Computed values

Task: estimate the DFT-PBEsol result for triclinic barium silver fluoride BaAgF5(0 0 1) surface (space group #2) (7.6-Å-thick slab).
Answer: computed minimum direct energy gap 1.851 eV

Q: What does DFT-HSE06 give for orthorhombic rubidium carbide RbC (space group #62)?
A: The computed minimum direct energy gap is 4.896 eV.

Q: What does DFT-HSE06 give for cubic lithium platinum hydride Li2PtH6(1 1 1) surface (space group #225) (15.3-Å-thick slab)?
A: The computed minimum direct energy gap is 4.410 eV.

Q: What does DFT-HSE06 give for monoclinic lanthanum aluminum oxide LaAl3O6(0 0 1) surface (space group #15) (10.9-Å-thick slab)?
A: The computed minimum direct energy gap is 5.202 eV.

Q: What does HSEsol give for monoclinic BiSb5SeTe8 (space group #8)?
A: The computed minimum direct energy gap is 0.522 eV.

Task: estimate the r²SCAN-L result for an atomically thin sheet of trigonal Zr3SSe5 (space group #157) (layer number N = 1).
Answer: computed minimum direct energy gap 1.391 eV

Task: estimate the N12-SX result for the (100) surface of GeS2 (space group Fdd2) (9.2 Å film).
Answer: computed minimum direct energy gap 2.541 eV

Task: estimate the HISS result for monoclinic potassium silver gold sulfide K2AgAuS2(0 1 0) surface (space group #12) (9.5-Å-thick slab).
Answer: computed minimum direct energy gap 3.389 eV